Calculations on Sc4Ni2Pt (R-3m) with r²SCAN yield an average QTAIM atomic volume of Sc of 12.1 Å3, an average QTAIM atomic volume of Ni of 25.5 Å3 and an average QTAIM atomic volume of Pt of 26.4 Å3. Calculations on Y2Pt2In (Cmmm) with r²SCAN yield an interband part of Im ε(ω) at a photon energy of 0.5 eV of 56, an interband part of Im ε(ω) at a photon energy of 0.75 eV of 35, an interband part of Im ε(ω) at a photon energy of 1 eV of 28, an interband part of Im ε(ω) at a photon energy of 1.25 eV of 24, an interband part of Im ε(ω) at a photon energy of 1.5 eV of 19 and an interband part of Im ε(ω) at a photon energy of 2 eV of 14. With r²SCAN, we obtain for IrPtB (P21/m) a N(EF) including spin-orbit coupling of 0.40 per eV per atom and an E_coh with spin-orbit coupling of 6.09 eV atom⁻¹. With r²SCAN, we obtain for ZrO2 (Pnma) a conduction-band effective mass of 1.70 m₀.